Computed values

Compound & Symmetry & Method & Formation energy from the elements [eV per atom] \\
\hline
AuNa5O4 & C2/m & r2SCAN meta-GGA & -1.3 \\